{"compound": "trigonal NbW3S5Te3", "space_group": "P3m1", "method": "DFT-r2SCAN", "calculated bandgap energy [eV]": 0.00}